Computed values

The (010) surface of Li2CdGeS4 [Pmn21] was studied in r²SCAN, where its valence band maximum below the vacuum level equals 6.28 eV.
Within r²SCAN+U+rVV10, the (21-1) surface of NdVO3 [Pnma] (remark: 4f levels left out) is found to have a valence band maximum below the vacuum level of 4.31 eV.
Within r²SCAN+rVV10, the (1 0 0) facet of Nd3NSe3 [No. 62] (remark: 4f levels left out) is found to have a valence band maximum below the vacuum level of 5.12 eV.
The (0001) facet of Ga2S3 [No. 166] was studied in r²SCAN+D4, where its valence band maximum below the vacuum level equals 6.86 eV.
Within r²SCAN+rVV10, the (0 0 1) facet of TlLaC2O6 [No. 15] is found to have a valence band maximum below the vacuum level of 6.59 eV.
Within r²SCAN, the (1 1 0) facet of rutile SnO2 is found to have a valence band maximum below the vacuum level of 7.68 eV. Experiment gives SnO2 (P42/mnm) an ionisation energy of 8.6 eV.
Within r²SCAN, the (1 0 0) facet of ScYSrTe4 [No. 62] is found to have a valence band maximum below the vacuum level of 4.82 eV.
The (0 0 1) facet of Na2Ti3O7-type Ti3Li2O7 was studied in r²SCAN, where its valence band maximum below the vacuum level equals 7.31 eV.
The (1 1 0) facet of CuNa2KO2 [No. 107] was studied in r²SCAN+rVV10, where its valence band maximum below the vacuum level equals 1.91 eV.
The (0 1 0) facet of NbCoLaCaO6 [No. 7] was studied in r²SCAN, where its valence band maximum below the vacuum level equals 5.01 eV.
Within r²SCAN, the (0001) facet of quartz-type GeO2 is found to have a valence band maximum below the vacuum level of 8.71 eV.
The (2 0 -1) facet of SnGa4O8 [No. 12] was studied in r²SCAN, where its valence band maximum below the vacuum level equals 8.06 eV.
The (100) surface of LaSb3O9 [Cmcm] was studied in r²SCAN, where its valence band maximum below the vacuum level equals 7.11 eV.
The (1 0 0) facet of normal spinel In2MgS4 was studied in r²SCAN, where its valence band maximum below the vacuum level equals 6.15 eV.
Within r²SCAN, the (1 0 1) facet of SnZn2S4 [No. 121] is found to have a valence band maximum below the vacuum level of 6.61 eV.
Within r²SCAN, the (1 0 2) facet of ordered BeTe0.5Se0.5 [No. 122] is found to have a valence band maximum below the vacuum level of 5.83 eV.
Within r²SCAN, the (001) surface of RbLiSe [P4/nmm] is found to have a valence band maximum below the vacuum level of 2.63 eV.
The (0 1 1) facet of SrSbSe3 [No. 19] was studied in r²SCAN+rVV10, where its valence band maximum below the vacuum level equals 5.41 eV.
Within r²SCAN+rVV10, the (1 2 1) facet of perovskite ScGdO3 is found to have a valence band maximum below the vacuum level of 6.35 eV.
Within r²SCAN+rVV10, the (1 0 1) facet of GaZnAgTe3 [No. 20] is found to have a valence band maximum below the vacuum level of 5.40 eV.
Within r²SCAN, the (0 1 0) facet of GeO [No. 19] is found to have a valence band maximum below the vacuum level of 5.57 eV.
Within r²SCAN, the (1 1 1) facet of Er2Se3O9 [No. 2] (remark: 4f levels left out) is found to have a valence band maximum below the vacuum level of 7.21 eV.
Within r²SCAN+rVV10, the (1 0 0) facet of olivine-type Mg2GeSe4 is found to have a valence band maximum below the vacuum level of 6.35 eV.
Within r²SCAN, the (0 1 0) facet of ZnLi2GeO4 [No. 7] is found to have a valence band maximum below the vacuum level of 6.45 eV.